Compound  Space group  Case  Method  Result
Ba₅CrN₅  C2/m, monoclinic  -  r²SCAN+rVV10  phonon free energy at 50 K 48 meV atom⁻¹; phonon free energy at 100 K 44 meV atom⁻¹; phonon free energy at 200 K 27 meV atom⁻¹; phonon free energy at 298 K 0.0 meV atom⁻¹; phonon free energy at 600 K -120 meV atom⁻¹; phonon free energy at 1000 K -337 meV atom⁻¹
GaAl2Te3  C2/m  at 300 K  r²SCAN+rVV10  ω at 50% κph accumulation (100 nm grains) 47 cm^-1; ω at 90% κph accumulation (100 nm grains) 90 cm^-1
double perovskite Eu₂HoTaO₆  -  evaluated at temperature T = 300 K  r2SCAN meta-GGA  heat-carrier mean free path (median) 41 nm; thermal-conductivity-weighted median phonon group velocity 2.4 km/s; median τph (heat carriers) 14 ps
MgMn2O8  P-3m1  -  r²SCAN+rVV10  mean atomic volume 13.0 Å3/atom